{"formula": "rhombohedral BaTiO3", "sg": "R3m", "case": "Ru on Ti's site, in the growth that favours it most, with chemical potentials relative to the elements of -1.97 eV for Ru and -8.74 eV for Ti", "xc": "r2SCAN with HSE06 band edges", "remark": "not checked against measurements", "defect formation energy of the +4 charge state for EF at the valence band edge [eV]": -4.18, "defect formation energy of the +3 charge state for EF at the valence band edge [eV]": -3.71, "defect formation energy of the +2 charge state for EF at the valence band edge [eV]": -3.01, "defect formation energy of the +1 charge state for EF at the valence band edge [eV]": -2.10, "defect formation energy of the 0 charge state for EF at the valence band edge [eV]": 0.10, "defect formation energy of the -1 charge state for EF at the valence band edge [eV]": 2.59}
{"formula": "Si-I", "case": "complex of substitutional Ga and interstitial Ni, charge 0, spin 1/2, about Cs symmetry, nucleus: Si with 1 Ni at 2.33 Å, 3 Si at 2.34 to 2.37 Å and 1 Ga at 2.55 Å, 2.33 Å from the atom with the most spin, mean of 2 alike", "xc": "DD-PBE0 on HSE06 geometries", "spin density integrated over the atom's Voronoi cell [electrons]": 0.077}
{"formula": "single W adatom at an A step (with a square microfacet) of Os(0001)", "xc": "r2SCAN+rVV10", "remark": "this method missed its lab check on barriers", "hopping activation energy on the upper side of the step, on the terrace [eV]": 0.750, "diffusion barrier for hopping along the lower step edge [eV]": 1.567, "downhill hopping barrier across the step, from the upper edge [eV]": 1.291, "Schwoebel barrier for hopping over the step edge (descent saddle less terrace saddle) [eV]": 0.531, "exchange barrier for interlayer transport down the step, measured from the upper-edge site [eV]": 1.007, "Ehrlich–Schwoebel barrier for exchange (step-descent saddle energy minus terrace saddle energy) [eV]": 0.247}
{"formula": "amorphous InGaZnO₄ surface with 6.9 OH groups per nm²", "case": "loss peak (mostly the O-H stretch of OH bonded to Ga) in the infrared difference spectrum (after less before, reacting groups only, field normal to the surface, 20 cm-1 line width) of the step O-HfCl3* + H2O → O-HfCl2(OH)* + HCl (earlier: HfCl4 binds at O-H and loses Cl as HCl), supercell cross-section 1.2 nm²", "xc": "r2SCAN+rVV10", "remark": "not checked against measurements; one small patch, and a learned potential made the glass; other bonds also changed, which the equation doesn't show; the product may have lower forms", "IR intensity loss per cell (equivalent single line of the same peak height) [km/mol]": 7.7}
{"formula": "HfF₄(100) slab", "case": "ligand transfer F* + SiCl4 → Cl* + SiFCl3, which hands Cl to a top Hf atom (originally bonded to 6 F; already with 2 Cl in place of as many F), 1.52 nm^2 surface supercell", "xc": "HSE06-D3(BJ)//r2SCAN+rVV10", "remark": "not checked against measurements", "E_ads of the reactant prior to reaction (more negative = stronger binding) [eV]": -0.44}
{"formula": "amorphous multicomponent oxide with In, Ga and Zn cations in a mole ratio of 3:2:1", "case": "O atom (bonded to 3 In and 2 Zn; 3.43 Å from the defect) at interstitial H (charge +1; as a hydroxyl; nearest metals Ga at 2.4 Å, Zn at 2.7 Å, In at 2.7 Å, Ga at 2.8 Å and In at 3.2 Å)", "xc": "LAK on r2SCAN geometries", "remark": "such values missed their lab check; a learned potential made the glass", "¹⁷O quadrupole coupling C_Q (eQV_zz/h) [MHz]": -2.99}
{"formula": "bare Rh(111) substrate", "case": "ordered monolayer of the alkyne C14H26 (R-C≡CH → RCC* + ½ H2, R = dodecyl), grafting density 4.02 molecules/nm², 1 per simulation cell", "xc": "rev-vdW-DF2", "remark": "this kind of calculation missed its lab check; such tilts were far too large", "chain tilt angle from the surface normal [deg]": 46}
{"formula": "an extra N atom in amorphous TiN", "case": "mean over cells, without zero-point energy", "xc": "RPBE on rescaled r2SCAN geometries", "remark": "not checked against measurements; a most stable site has a host atom moved to another place, and a lower one may have been missed; a learned potential made the glass", "incorporation energy per atom at the most stable site (N₂ gas reference) [eV]": -1.63}
{"formula": "amorphous multicomponent oxide with In, Ga and Zn cations in a mole ratio of 1:3:6", "case": "Zn atom (bonded to 4 O; 2.86 Å from the defect) at an O vacancy (charge +2; the missing O was bonded to 1 Ga and 2 Zn; nearest metals Zn at 2.3 Å, Zn at 2.4 Å, Zn at 2.9 Å, Ga at 3.0 Å and Ga at 3.1 Å)", "xc": "r²SCAN", "remark": "not checked against measurements; a learned potential made the glass; includes a lasting rearrangement of the glass; without the cell's charged background, about 0.2 eV higher per unit of positive charge; with the core hole its sign may differ", "Zn 1s XPS binding energy shift (initial-state approximation) referenced to the mean of all Zn sites in the defect-free film [eV]": -0.07, "Zn 1s binding energy shift in the initial-state approximation, relative to the same atom without the defect [eV]": 0.22}
{"formula": "α-cristobalite SiO2(101) with 4.9 single silanols per nm²", "case": "reaction O-SiH2(NEt2)* + NH3 → O-SiH(NH2)(NEt2)* + H2 (co-reactant's ligand exchange; following O-H* + SiH2(NEt2)2 → O-SiH2(NEt2)* + HNEt2; the grafted Si is bonded to one O of the surface), 1.63 nm² cell", "xc": "transition-state theory on RPBE//r2SCAN+rVV10", "remark": "r2SCAN+rVV10 missed its lab check on barriers; a higher saddle may lie on the way", "log_10 r for barrier crossing from the gas phase (r in s⁻¹ per unoccupied site, p = 1 Torr, T = 100 °C)": -14.3, "log_10 r for barrier crossing from the gas phase (r in s⁻¹ per unoccupied site, p = 1 Torr, T = 200 °C)": -11.0, "log_10 r for barrier crossing from the gas phase (r in s⁻¹ per unoccupied site, p = 1 Torr, T = 300 °C)": -8.8, "log_10 r for barrier crossing from the gas phase (r in s⁻¹ per unoccupied site, p = 1 Torr, T = 400 °C)": -7.2, "log10(k/s⁻¹) from the adsorbed state at 100 °C": -7.6, "log10(k/s⁻¹) from the adsorbed state at 200 °C": -3.5}
{"formula": "diamond-cubic Ge", "sg": "Fd3̄m, #227", "case": "substitutional vanadium, at the measured lattice, charge -1, spin 1, about Td symmetry, nucleus: Ge with 4 Ge at 2.45 Å, 8.0 Å from the atom with the most spin, mean of 12 alike", "xc": "HSE", "remark": "the isotropic part lacks core polarization", "⁷³Ge principal hyperfine coupling constant of smallest magnitude [MHz]": 0.65, "principal HFCC A(⁷³Ge), intermediate in magnitude [MHz]": 0.66, "principal ⁷³Ge HFCC of greatest magnitude [MHz]": 0.88}
{"formula": "initially bare ZrN(100), after replacing 7.2 N per nm² by 2 O each", "case": "removal of one surface atom as ZrO2(g), 0.84 nm² cell", "xc": "RPBE//r2SCAN+rVV10", "remark": "not checked against measurements; a rebuilt layer, which a real surface needn't reach; an upper bound", "energy of removal at the most favourable site found, using surface ligands where any are needed [eV]": 6.46}
{"formula": "N,F-codoped polar orthorhombic Hf₀.₅Zr₀.₅O₂ (Pca2_1) with N on 1.56% and F on 1.56% of the anion sites", "case": "no applied stress, one quasirandom Hf₁₆Zr₁₆O₆₂NF supercell, single-domain homogeneous reversal, Pbcm-mediated, O crossing from one side of the cation planes to the other", "xc": "r²SCAN", "remark": "the same calculation in r2SCAN+rVV10 missed its lab check; real films switch at far lower fields", "theoretical intrinsic coercivity from the steepest slope of the polarization-reversal path, forward [MV/cm]": 17.1, "ideal coercive field from the steepest point of the switching energy profile, backward [MV/cm]": 17.1}
{"formula": "polar o-HfO₂ with 6.25% of the cations replaced by Ca and 3.12% of the O sites left vacant as compensation", "case": "(001) film, -2% biaxial strain, one Hf₃₀Ca₂O₆₂ SQS", "xc": "r2SCAN+rVV10", "mean net Bader charge of Ca [e]": 1.57, "mean net Bader charge of O [e]": -1.36}
{"formula": "the reaction AlH3(N(CH3)3)* → AlH3* + N(CH3)3* on Al/Sc-terminated Al3Sc(111) precovered with 6.9 Cl per nm²", "case": "1.16 nm² cell", "xc": "rev-vdW-DF2", "remark": "this method missed its lab check on clean surfaces' barriers; only an estimate, as no saddle converged", "transition-state level on the energy profile, with the gas-phase reactant as zero [eV]": -0.51, "transition-state energy relative to that on the clean surface, both referenced to the gas phase [eV]": 0.34}
{"formula": "amorphous multicomponent oxide with In, Ga and Zn cations in a mole ratio of 2:3:1", "case": "hydroxyl's O at interstitial H (charge -1; with two electrons trapped on metals)", "xc": "HSE06 ΔSCF on r2SCAN geometries", "remark": "a learned potential made the glass; without the cell's charged background, about 0.2 eV higher per unit of positive charge; some sites may ionize in a larger cell; some sites aren't minima in HSE06; some sites include a lasting rearrangement of the glass; most sites are probably less stable than at charge +1", "O 1s XPS binding-energy shift from the element's mean in the defect-free film (34-site average) [eV]": 0.89, "O 1s BE shift vs. the defect-free film's O mean (lowest of 34 sites) [eV]": -0.08, "XPS binding-energy shift of O 1s from the oxygen average in the defect-free film (highest value among 34 sites) [eV]": 2.32, "site-averaged O 1s CLS in 2-fold gallium coordination (3 sites, site BE minus mean O BE in the defect-free film) [eV]": 1.24, "average O 1s binding energy of the 6 sites bonded to 2 In and 1 Ga minus the average for O in the defect-free film [eV]": 1.41, "average O 1s binding energy of the 4 sites bonded to 2 In and 1 Zn minus the average for O in the defect-free film [eV]": 0.63}
{"formula": "2H-AlN", "case": "complex of substitutional Hf on the Al site and an Al vacancy defect, 0 charge state, spin-1, near-Cs symmetry", "xc": "HSE", "spin population summed over all Al atoms [electrons]": 0.02, "spin population summed over all Hf atoms [electrons]": 0.00, "spin population summed over all N atoms [electrons]": 1.98}
{"formula": "Sb on Ta's site in amorphous Ta4N5", "case": "mean over sites", "xc": "PBEsol on r2SCAN geometries", "remark": "not checked against measurements; a learned potential made the glass; some hops differ from the host atom's; other atoms move most in some hops; some hops don't start from their lowest state; sites were chosen for an easy hop of the host's atom", "relative activation energy for vacancy hopping vs Ta (barrier difference less binding) [eV]": -0.43}
{"formula": "TiN(111), with a full layer of O in the places of the next N, and H on one O in three", "case": "Cl atom (bonded to Ta; one of 4 alike) of intact adsorbed TaCl5, coverage 1.08 per nm²", "xc": "PBEsol ΔSCF on r2SCAN+rVV10 geometries", "remark": "not checked against measurements; an idealized termination; a bond of the surface opens", "ΔEB(Cl 2p3/2) + Φ(adsorbate-free surface), relative to the average over 5 Cl bonded to Ta in gaseous TaCl₅ [eV]": -3.52}
{"formula": "Ti substituting for Si at the Σ3 (112)[1-10] symmetric tilt grain boundary in fluorite CoSi2", "case": "one solute atom per 1.04 nm²", "xc": "RPBE", "remark": "not checked against measurements", "energy change on moving the solute from a substitutional site in bulk CoSi₂ to the most stable segregation site [eV]": -0.61}
{"formula": "CH₃CH₂OH* → CH₂CH₂OH* + H* on Ru(0001) already carrying 11.8 × 10¹⁴ F adatoms/cm²", "case": "cell cross-section 1.02 nm^2", "xc": "harmonic transition-state theory on optB88-vdW//rev-vdW-DF2", "remark": "the same calculation in rev-vdW-DF2 missed its lab check on clean surfaces' barriers; the barrier may be too high, as the path starts above the reactants' lowest state; any barrier to entering the layer is left out", "log10 of the reactive sticking probability at 300 °C, assuming no blocking by the layer": -6.9}
{"formula": "gaseous Bi(SiH3)3", "case": "name: tris(silyl)bismuth", "xc": "binary-encounter-Bethe (BEB) theory on G0W0 levels//ωB97X-D3(BJ)", "remark": "not checked against measurements", "electron energy at the peak of the ionisation cross section [eV]": 54}
{"formula": "initially clean GaN(101̄0) after adsorption of 2.0 Cl atoms per nm²", "case": "0.99 nm^2 surface supercell", "xc": "r2SCAN+rVV10", "nbb,broken per simulation cell": 0}
{"formula": "adsorbate-free rutile-type SnO₂(110)", "case": "ordered monolayer of the carboxylic acid C7HF5O2 (R-COOH → RCOO* + H*, R = pentafluorophenyl, H* on a surface anion), grafting density 3.11 molecules/nm², 2 per simulation cell", "xc": "optB88-vdW on rev-vdW-DF2 geometries", "remark": "not checked against measurements; sensitive to the slab's thickness", "energy change per molecule on reaction of the gas with the uncoated surface (negative if energy is released) [eV]": -2.95}
{"formula": "Al,W-codoped polar orthorhombic HfO₂ (Pca2₁) with 6.25% Al and 3.12% W on the cation sites", "case": "0 GPa, Hf₂₉Al₂WO₆₄ quasirandom supercell, single configuration", "xc": "DFT-LDA", "remark": "not checked against measurements; uncertain, as one strain is very soft", "bulk modulus (Voigt–Reuss–Hill average) [GPa]": 220, "polycrystalline shear modulus in the Hill approximation [GPa]": 112}
{"formula": "Mo(110) covered by half a monolayer of O in 3-fold hollow sites with (2×1) periodicity", "case": "band of the symmetric Mo-N stretch of NH2 bonded to two Mo (one mode per cell) at the reacting site after the step NH3 → NH2* + H* (NH3 dissociates at a bond to H), supercell cross-section 1.1 nm²", "xc": "rev-vdW-DF2", "remark": "not checked against measurements; the product may have lower forms", "IR intensity per cell from the dynamic dipole normal to the surface [km/mol]": 0.7}
{"formula": "Si diffusion along the coincidence interface of Ru(0001) with Si-terminated 3C-SiC(111)", "case": "domain-matched at 4:3 surface unit cells, 30° twist, SiC carrying strains of 1.4% and 1.4%", "xc": "GGA-PBEsol", "remark": "the same calculation in r2SCAN missed its lab check; an idealized interface", "substitutional Si energy relative to the most stable Si site there [eV]": 0.00, "energy of the Si_Ru–v_Ru pair above the most favourable Si configuration there [eV]": 1.78, "ΔE of the Si interstitial or interstitialcy vs. the most stable Si configuration there [eV]": 2.40}
{"formula": "monoclinic HfO₂", "case": "complex of substitutional Mg on the Hf site and substitutional Sc on the Hf site, charge 0, spin 1/2, about C1 symmetry, nucleus: Sc with 7 O at 2.10 to 2.28 Å, part of the defect, 2.28 Å from the atom with the most spin", "xc": "HSE", "remark": "not checked against measurements", "e²qQ/h of ⁴⁵Sc [MHz]": -18.0, "η": 0.20}
{"formula": "Mo vacancy near the interface of a-HfO₂ on single-layer MoS₂", "case": "3.1 Å into monolayer MoS₂ from interface 2, site bonded to 6 S", "xc": "HSE06+D3(BJ)", "remark": "one site in one model; the carrier is trapped on other atoms nearby", "total spin magnetic moment (q = 0) [μ_B]": 2, "d_min(S–S) across the vacancy, q = 0 [angstrom]": 2.06, "max. Hirshfeld spin per atom (Mo, q = 0) [μ_B]": 0.57}
{"formula": "2H-WSe₂", "case": "complex of substitutional Ta on the W site and interstitial H, 2H polytype, at the measured lattice, charge 0, atom: Se with 2 W at 2.54 Å and 1 Ta at 2.55 Å, 2.5 Å from the defect", "xc": "r2SCAN ΔSCF", "remark": "such values missed their lab check, which had only other elements", "Se 3d XPS chemical shift relative to the defect-free host [eV]": -0.22, "Se 3d BE shift due to initial-state effects, relative to the perfect lattice [eV]": -0.24, "final-state contribution to the Se 3d core-level shift relative to the perfect crystal [eV]": 0.02}
{"formula": "RuSi", "sg": "Pm-3m", "case": "Cu migration by the vacancy mechanism, on Si's site, paired with a vacancy of Si", "xc": "PBEsol on r2SCAN geometries", "remark": "the same calculation in r2SCAN missed its lab check; may not be converged with the cell's size", "activation energy of diffusion at a fixed vacancy concentration [eV]": 2.54}
{"formula": "amorphous InZnO_x (In/Zn = 1/2)", "case": "O atom (neighbours Zn at 1.96 Å (which has 4 O), Zn at 2.01 Å (4 O), In at 2.12 Å (5 O), Zn at 2.28 Å (4 O)), pristine, quenched model 6, 1 eV broadening, energies calibrated against the measured ZnO peak", "xc": "r2SCAN with a full core hole", "remark": "such values missed their lab check; a learned potential made the glass", "oxygen K-edge XAS onset (0.25 Mb cross-section threshold) [eV]": 531.93, "centre of gravity of the oxygen K-edge X-ray absorption spectrum over 528–548 eV [eV]": 538.14, "energy of the 1st of 2 peaks in the oxygen K-edge X-ray absorption spectrum [eV]": 534.4, "absorption peak position E_peak at the O K edge (peak 2 of 2) [eV]": 536.3}